| Compound | Space group | System | Method | Result |
|---|---|---|---|---|
| tetragonal NbPd2 | I4/mmm | (110) face, 9.4 Å thin film | HSE06 | average DOS within approximately ±0.2 eV of the Fermi level 0.518 states/eV per atom |
| tetragonal LaRuGe | P4/nmm | (100) face, 4.3 Å thin film | PBEsol | average DOS within approximately ±0.2 eV of the Fermi level 0.987 states/eV per atom |
| orthorhombic FeCo4Pt5 | Pmmm | (110) face, 6.5 Å thin film | PBEsol | average DOS within approximately ±0.2 eV of the Fermi level 1.072 states/eV per atom; spin polarisation near the Fermi level -59.26 %; largest single-site spin moment (m_max) 3.056 μB |
| SrZnGa2 | Cmcm | (001) surface, 10.1 Å film | HSE06 | average DOS within approximately ±0.2 eV of the Fermi level 0.541 states/eV per atom |
| orthorhombic Au3In3Sn2 | Pmm2 | (110) face, 4.8 Å thin film | HSE06 | average DOS within approximately ±0.2 eV of the Fermi level 0.379 states/eV per atom |
| cubic LaO | I-43m | (110) face, 10.5 Å thin film | HSEsol | average DOS within approximately ±0.2 eV of the Fermi level 0.501 states/eV per atom |
| hexagonal CaLaNi4Ge2 | P-6m2 | (11-20) face, 4.1 Å thin film | HSEsol | average DOS within approximately ±0.2 eV of the Fermi level 0.562 states/eV per atom |
| orthorhombic LaFeSi2 | Cmcm | (001) face, 6.0 Å thin film | PBEsol | average DOS within approximately ±0.2 eV of the Fermi level 0.676 states/eV per atom; spin polarisation near the Fermi level -32.26 %; largest single-site spin moment (m_max) 1.791 μB |
| FePt5Zn4 | P4/mmm | (110) surface, 7.9 Å film | PBEsol | average DOS within approximately ±0.2 eV of the Fermi level 0.495 states/eV per atom; spin polarisation near the Fermi level -37.43 %; largest single-site spin moment (m_max) 3.122 μB |
| monoclinic BaIn4Sb2 | C2/m | (010) face, 12.7 Å thin film | mTASK | average DOS within approximately ±0.2 eV of the Fermi level 0.304 states/eV per atom |
| tetragonal MgZr2Ti | P4/mmm | (110) face, 6.4 Å thin film | HSE06 | average DOS within approximately ±0.2 eV of the Fermi level 1.157 states/eV per atom |
| AuAg4 | I4/mmm | (110) surface, 4.1 Å film | HSE06 | average DOS within approximately ±0.2 eV of the Fermi level 0.310 states/eV per atom |